{"compound": "InCrVCl6", "space_group": "P312", "method": "r2SCAN+U+rVV10", "computed minimum direct band gap [eV]": 0.88}